Simulation summary

compound & space group & method & remark & magnetic moment per atom [Bohr magnetons per atom] \\
\hline
YZr$_{4}$N$_{6}$ & C2/m, no. 12 & r2SCAN+rVV10 & - & 0.0 \\
TaVO$_{5}$ & Pnma, no. 62 & hybrid DFT (HSE06) & - & 0.0 \\
AgHg$_{2}$GaTe$_{4}$ & I$\bar{4}$2m, no. 121 & r2SCAN+rVV10 & - & 0.0 \\
Rh$_{4}$ZnAl$_{3}$ & Pmmm, no. 47 & DFT (r2SCAN) & - & 0.0 \\
In$_{7}$V$_{8}$WO$_{32}$ & C2/m, no. 12 & DFT (r2SCAN) & the magnetic order is undecided & 0.1 \\
Sr$_{2}$DyMoO$_{6}$ & P2$_{1}$/c, no. 14 & hybrid DFT (HSE06) & 4f moments left out; the magnetic order is undecided & 0.1 \\
Ag8In7TcTe8Se8 & C2 & HSEsol & - & 0.0 \\
La$_{2}$NiBi & Pnma, no. 62 & DFT (r2SCAN) & - & 0.0 \\
Cd$_{3}$Re(H$_{2}$PO$_{3}$)$_{8}$·4H$_{2}$O & P1, no. 1 & DFT (r2SCAN) & the magnetic order is undecided & 0.0 \\
beta-silver aluminate & - & r2SCANh & - & 0.0 \\
BaGa(BO3)F2 & P63/m & r2SCAN+rVV10 & - & 0.0 \\
Sc$_{7}$Au$_{2}$Te$_{2}$ & Imm2, no. 44 & r2SCAN+rVV10 & - & 0.0 \\